First-principles data

The P-N pair (P_Si–N_O) in hafnon (hafnium silicate) (charge -2, atom: P with 1 N at 1.56 Å, 2 O at 1.63 Å and 1 Si at 2.29 Å, part of the defect) was studied in PBEsol ΔSCF on r2SCAN geometries (remark: such values missed their lab check, which had only other elements), where its core-level P 2p binding-energy shift (relative to P on Si's site at charge +1) equals -3.93 eV.
Nb substituting for Ga (Nb_Ga) in 3C-gallium phosphide (charge +2, atom: P with 1 Nb at 2.39 Å and 3 Ga at 2.43 Å, 2.4 Å from the defect) was studied in r2SCAN ΔSCF (remark: such values missed their lab check, which had only other elements; one k-point can split like atoms by about 0.3 eV), where its core-level P 2p binding-energy shift (relative to the perfect crystal) equals 0.61 eV, its initial-state part of the P 2p shift (relative to the perfect crystal) equals 0.70 eV and its final-state (screening) part of the P 2p shift (relative to the perfect crystal) equals -0.09 eV.